First-principles data

| formula | space group | theory | net magnetization [μB/atom] |
|---|---|---|---|
| Cd2SbBr2 | P21 | r²SCAN+D4 | 0.00 |
| KSi3P3 | Pbam | r²SCAN+rVV10 | 0.00 |
| BiGeTeSeI | R3m | r²SCAN+D4 | 0.00 |
| CaGd15Ti15SiO48 | P1 | r²SCAN+U | 1.12 |
| MgSO4 | Cmcm | r2SCAN | 0.00 |
| Hf4PbB7 | P-6m2 | r2SCAN | 0.00 |
| ordered Ga₀.₇₅Al₀.₂₅N | #215 | r2SCAN | 0.00 |
| Cu₁₂Cd₆Ge₅PoTe₂₄ | #5 | HSEsol | 0.00 |
| Cd₂Zn₂Ti₉N₈ | #164 | r2SCAN | 0.00 |
| KNa2CaPd6B2 | P6/mmm | r2SCAN | 0.00 |
| RbNb₅O₁₃ | #13 | r2SCAN | 0.00 |
| Rb₂CuAs | #63 | r2SCAN | 0.00 |
| LaBi₇Se₁₂ | #11 | r²SCAN+rVV10 | 0.00 |
| MoAs₂₃Te₂₄Se₂₃Br | #1 | r²SCAN+rVV10 | 0.00 |
| Mo₃O₈ | #11 | r²SCAN+U | 0.09 |
| LaNi₂GeSb | #129 | r2SCAN | 0.00 |